Simulation summary

formula, space group, system, theory, result
V6WCr2, #2, -, r2SCAN, electronic density of states N(EF) with SO coupling 1.01 per eV per atom; cohesive energy Ec including the spin-orbit interaction 4.69 eV atom⁻¹
KUO(PO4), C2/c, -, HSE06, magnitude of the largest U magnetic moment within atomic spheres 1.62 μ_B
LaInOSe2, #129, -, r2SCAN shifted to the HSE06 gap, RI (long-wavelength limit) 2.70; electronic contribution to the dielectric constant 7.27; RI at 589 nm 3.01; birefringence Δn at long wavelengths 0.114; birefringence at 589 nm 0.138; direct absorption edge (α = 1 μm⁻¹) 2.01 eV
Y7Fe4C9, #12, -, r2SCAN, 46 component of the elastic stiffness tensor in Voigt notation -8.9 GPa
SrMnCoP2, #119, -, r2SCAN, spectral reflectance R(λ) at 450 nm 33 %; spectral reflectance R(λ) at 550 nm 39 %; spectral reflectance R(λ) at 633 nm 40 %; spectral reflectance R(λ) at 650 nm 40 %
γ0-Li2MgSiO4, -, -, HSE06, theoretical minimum direct band gap 6.67 eV; theoretical band gap with SOC 6.67 eV
BaIr2BP, #107, -, r2SCAN, 11 component of the elastic stiffness tensor in Voigt notation 265 GPa; 12 component of the elastic stiffness tensor in Voigt notation 110 GPa; 13 component of the elastic stiffness tensor in Voigt notation 47.9 GPa; 33 component of the elastic stiffness tensor in Voigt notation 128 GPa; 44 component of the elastic stiffness tensor in Voigt notation 38.1 GPa; 66 component of the elastic stiffness tensor in Voigt notation 142 GPa
Zr4MoZn3, #123, -, r2SCAN, spectral reflectance R(λ) at 450 nm 52 %; spectral reflectance R(λ) at 550 nm 51 %; spectral reflectance R(λ) at 633 nm 51 %; spectral reflectance R(λ) at 650 nm 51 %
Sc3Pt3Al8, C2/m, -, r2SCAN, ΔHf -0.9 eV atom⁻¹
Cr7(PO4)6, P-1, -, r2SCAN+U, bulk modulus 142 GPa
EuRuB4, Pbam, -, r2SCAN, 11 component of the elastic stiffness tensor in Voigt notation 458 GPa; 12 component of the elastic stiffness tensor in Voigt notation 70.5 GPa; 13 component of the elastic stiffness tensor in Voigt notation 101 GPa; 22 component of the elastic stiffness tensor in Voigt notation 455 GPa; 23 component of the elastic stiffness tensor in Voigt notation 102 GPa; 33 component of the elastic stiffness tensor in Voigt notation 393 GPa
RaPbCl4, P4/mmm, -, HSE06, theoretical band gap Eg 4.2 eV
NaCuMg2F8, #65, -, r2SCAN, cell volume per atom 11 Å3/atom
Sc2RhB6, #55, -, r2SCAN, colour parameter L* 73; a* (CIELAB colour) 1; colour coordinate b* 0.00; C*ab 1
rhombohedral NaAsF6, -, -, r2SCAN, bulk modulus 12 GPa
Sc4Co3Sb4, Pm, 121Sb Mössbauer spectrum, r2SCAN, average isomer shift relative to InSb 2.29 mm/s